r2SCAN+SOC run on VW2B2 (space group P4/mbm), Sn substituting for V, 1 in 6 finished: near-Fermi-level density of states (DOS, window half-width ≈ 0.4 eV) = 0.405 states/eV per atom
DFT-HSE06 run on rhombohedral Y8CSe3S4 (space group R-3m), neutral vacant S site (Va_S) (site 2 of 2), 32-atom cell finished: near-Fermi-level density of states (DOS, window half-width ≈ 0.4 eV) = 0.325 states/eV per atom
DFT-PBEsol run on hexagonal Ca3As2P (space group P-62m), Sc atom occupying a Ca lattice site (Sc_Ca) (site 2 of 2), 1 in 18 finished: near-Fermi-level density of states (DOS, window half-width ≈ 0.4 eV) = 0.150 states/eV per atom
HSE12s run on hexagonal Al3RhNb2 (space group P6_3/mmc), neutral Nb-on-Al antisite defect (Nb_Al), 36-atom cell finished: near-Fermi-level density of states (DOS, window half-width ≈ 0.4 eV) = 0.471 states/eV per atom
DFT-HSE06 run on In4HgSeTe2 (space group P2/m), Ga substituting for Hg, 1 in 4 finished: near-Fermi-level density of states (DOS, window half-width ≈ 0.4 eV) = 0.301 states/eV per atom
DFT-PBEsol run on tetragonal CuBaGe3 (space group I4mm), La atom occupying a Ba lattice site (La_Ba), 1 in 5 finished: near-Fermi-level density of states (DOS, window half-width ≈ 0.4 eV) = 0.282 states/eV per atom
DFT-PBEsol run on hexagonal Ir6YGe3Si (space group P-6m2), neutral vacant Ir site (Va_Ir) (12-fold site), 33-atom cell finished: near-Fermi-level density of states (DOS, window half-width ≈ 0.4 eV) = 0.371 states/eV per atom
vdW-DF-C09 run on orthorhombic AlGa4Au3Y2 (space group C222) finished: near-Fermi-level density of states (DOS, window half-width ≈ 0.4 eV) = 0.365 states/eV per atom
rev-vdW-DF2 run on hexagonal MoNbS2Se2 (space group P-6m2), In atom occupying a Mo lattice site (In_Mo), 1 in 4 finished: near-Fermi-level density of states (DOS, window half-width ≈ 0.4 eV) = 0.704 states/eV per atom
BEEF-vdW run on orthorhombic MoNbB2 (space group Amm2), vanadium atom occupying a Nb lattice site, 1 in 7 finished: near-Fermi-level density of states (DOS, window half-width ≈ 0.4 eV) = 0.400 states/eV per atom
DFT-HSE06 run on YPtAs (space group P63/mmc) finished: near-Fermi-level density of states (DOS, window half-width ≈ 0.4 eV) = 0.189 states/eV per atom
optB88-vdW run on monoclinic AlPd6Ba2B (space group C2/m), neutral H interstitial defect (H_i), 30-atom cell finished: near-Fermi-level density of states (DOS, window half-width ≈ 0.4 eV) = 0.394 states/eV per atom
DFT-PBEsol run on tetragonal Zn2Cu2Ca (space group I4/mmm), neutral vacant Ca site (Va_Ca), 25-atom cell finished: near-Fermi-level density of states (DOS, window half-width ≈ 0.4 eV) = 0.419 states/eV per atom
DFT-HSE06 run on hexagonal W4TaZr (space group P6_3mc) finished: near-Fermi-level density of states (DOS, window half-width ≈ 0.4 eV) = 0.410 states/eV per atom, arithmetic mean of the Voigt and Reuss shear moduli = 103.2 GPa, aggregate Young's modulus Y (VRH) = 272.6 GPa, highest Γ-point phonon frequency of the simulation cell = 273.0 cm⁻¹, VRH Poisson's ratio = 0.320, longitudinal sound velocity v_l (polycrystalline) = 5.000 km/s
DFT-HSE06 run on PuH3 (space group P63/mmc), Y substituting for Pu, 1 in 6 (remark: not the ground state) finished: near-Fermi-level density of states (DOS, window half-width ≈ 0.4 eV) = 0.019 states/eV per atom, total spin moment m_s of the cell = 25 μB, largest atomic spin magnetic moment = 4.059 μB
AM05 run on tetragonal Sn3CdSe4 (space group P4/mmm) finished: near-Fermi-level density of states (DOS, window half-width ≈ 0.4 eV) = 0.119 states/eV per atom